Simulation summary

ordered Mg0.5Zn0.5Se (P4/mmm, No. 123) by SCAN → electronic density of states near the Fermi level (within about 0.2 eV) 0.237 states/eV per atom, average electron speed at the Fermi level 2.864 10⁵ m/s
AuAgIn2 (P3m1, No. 156), using the AuCuIn2 cell parameters by GGA-PBEsol → electronic density of states near the Fermi level (within about 0.2 eV) 0.391 states/eV per atom
Mg3TiRh4 (P4/mmm, No. 123), under uniaxial strain of +3.6% in the [001] direction, other dimensions fixed by r2SCAN-L → electronic density of states near the Fermi level (within about 0.2 eV) 0.406 states/eV per atom, stress along the uniaxial loading direction (positive for tension) 6.359 GPa
CaCu2Sn2 (Cmcm, No. 63) by r2SCAN-L → electronic density of states near the Fermi level (within about 0.2 eV) 0.351 states/eV per atom, energy per atom referenced to the C2/m structure 34.99 meV atom⁻¹
Sc3CoGa3Ge2 (P-62m, No. 189), +1.5% uniaxial strain parallel to [1-100] by AM05 → electronic density of states near the Fermi level (within about 0.2 eV) 0.330 states/eV per atom
WC-type NbN (P-6m2), +1.5% shear strain between [0001] and [11-20] by GGA-PBEsol → electronic density of states near the Fermi level (within about 0.2 eV) 0.126 states/eV per atom, ΔE vs. the undeformed cell 1.755 meV atom⁻¹, shear component of the stress tensor 3.516 GPa
CoNiAl2 (P21/m, No. 11) by DFT-LDA → electronic density of states near the Fermi level (within about 0.2 eV) 0.660 states/eV per atom
LuAgP2 (P4/nmm, No. 129) by HSE06 hybrid DFT → electronic density of states near the Fermi level (within about 0.2 eV) 0.158 states/eV per atom
YCoAlGa (Cmc21, No. 36) by GGA-PBEsol → electronic density of states near the Fermi level (within about 0.2 eV) 0.760 states/eV per atom
Ta7Cr (I4/mmm) by r2SCAN meta-GGA → electronic density of states near the Fermi level (within about 0.2 eV) 1.195 states/eV per atom, shear modulus (VRH average) 56.70 GPa, Young's modulus (Voigt–Reuss–Hill average) 155.7 GPa, C11 280.1 GPa, C12 172.2 GPa, C13 162.2 GPa
In3AsSb2 (Cm, No. 8) by mBEEF → electronic density of states near the Fermi level (within about 0.2 eV) 0.391 states/eV per atom
TiIn2AlO6 (R3, No. 146), (0001) biaxial strain, ε = -2% by LAK → electronic density of states near the Fermi level (within about 0.2 eV) 0.462 states/eV per atom, spin polarisation near the Fermi level 96.62 %, max. atomic spin moment m_s 0.846 μB
L12 Fe3Al by DFT-LDA → electronic density of states near the Fermi level (within about 0.2 eV) 0.922 states/eV per atom, spin polarisation near the Fermi level -4.34 %, max. atomic spin moment m_s 2.114 μB [observed: Fe3Al (phase not stated): ordered moment = 1.46 μB (for Fe, Fe_A site, simple-cubic sublattice, neutron diffraction)]
TiCu3 (Fm-3m, No. 225) by GGA-PBEsol → electronic density of states near the Fermi level (within about 0.2 eV) 0.750 states/eV per atom, average electron speed at the Fermi level 3.296 10⁵ m/s
MnIr2Al4 (R-3m, No. 166) by HSE06 hybrid DFT → electronic density of states near the Fermi level (within about 0.2 eV) 0.230 states/eV per atom, spin polarisation near the Fermi level -29.88 %, shear modulus (VRH average) 82.01 GPa, Young's modulus (Voigt–Reuss–Hill average) 210.7 GPa, C11 301.9 GPa, C12 124.9 GPa
CoNiPt2 (P-1, No. 2) by GGA-PBEsol → electronic density of states near the Fermi level (within about 0.2 eV) 1.137 states/eV per atom, spin polarisation near the Fermi level -59.32 %, max. atomic spin moment m_s 1.920 μB